crystal  space group  experiment  theory  result
Mo2RuAl9  P312  -  r2SCAN  calculated density 4.981 g/cm3; average nearest-neighbor distance 2.701 angstrom; lattice parameter a 4.836 angstrom; unit cell dimension c 8.820 angstrom; mean distance between the ruthenium site and the 12 closest atoms 2.731 angstrom
Au8OF6  R-3  -  r2SCAN  calculated density 12.11 g/cm3; lattice parameter a 9.053 angstrom
β-HgS  F-43m  density = 7.73 g/cm³ (β (black), powder), a = 5.85 Å (zincblende, 300 K)  PBEsol  calculated density 7.617 g/cm3; average nearest-neighbor distance 2.544 angstrom; lattice parameter a 5.876 angstrom; mean distance between the mercury site and the 4 closest atoms 2.544 angstrom
CuFeS2  C2  CuFeS2 (chalcopyrite, I-42d): density = 4.2 g/cm³ (approximate)  PBEsol  calculated density 4.819 g/cm3; average nearest-neighbor distance 2.144 angstrom; average distance from Fe to its 4 nearest neighbors 2.114 angstrom
Al2In2GaN5  R-3m  -  r2SCAN  calculated density 6.883 g/cm3; average nearest-neighbor distance 2.143 angstrom; lattice parameter a 3.057 angstrom; unit cell dimension c 37.85 angstrom; mean distance between the aluminum site and the 6 closest atoms 2.091 angstrom
InSBr  C2/m  -  HSE06+D3  calculated density 4.233 g/cm3; average nearest-neighbor distance 2.496 angstrom; lattice parameter a 14.13 angstrom; lattice constant b 4.043 angstrom; unit cell dimension c 7.287 angstrom; conventional unit cell angle β 121.2 °
CsIF6  R-3m  -  r2SCAN  calculated density 3.905 g/cm3; average nearest-neighbor distance 2.138 angstrom; lattice parameter a 8.178 angstrom; unit cell dimension c 8.233 angstrom; mean first-shell distance ⟨R⟩ for the F site 1.997 angstrom
Sn3GeC2Pb2  R3m  -  PBEsol  calculated density 7.784 g/cm3; average nearest-neighbor distance 2.348 angstrom; lattice parameter a 3.514 angstrom; unit cell dimension c 51.91 angstrom; average distance from Ge to its 4 nearest neighbors 2.867 angstrom; average distance from C to its 4 nearest neighbors 2.172 angstrom
CsRbPbZn2S4  Cm  -  r2SCAN  calculated density 4.648 g/cm3; average nearest-neighbor distance 2.641 angstrom; lattice parameter a 15.91 angstrom; lattice constant b 4.073 angstrom; unit cell dimension c 8.050 angstrom; conventional unit cell angle β 110.4 °
InAl2BAs4  Amm2  -  r2SCAN  calculated density 4.551 g/cm3; average nearest-neighbor distance 2.300 angstrom; lattice parameter a 3.936 angstrom; lattice constant b 7.954 angstrom; unit cell dimension c 11.17 angstrom; mean first-shell distance ⟨R⟩ for the As site 2.385 angstrom
Zn2Cd5Te7  Imm2  -  PBEsol  calculated density 5.833 g/cm3; average nearest-neighbor distance 2.707 angstrom; lattice parameter a 4.497 angstrom; lattice constant b 31.51 angstrom; unit cell dimension c 6.373 angstrom; average distance from Zn to its 4 nearest neighbors 2.647 angstrom
BaSrMgP2  Cm  -  r2SCAN  calculated density 3.579 g/cm3; average nearest-neighbor distance 2.811 angstrom; lattice parameter a 16.69 angstrom; lattice constant b 4.410 angstrom; unit cell dimension c 7.847 angstrom; conventional unit cell angle β 90.49 °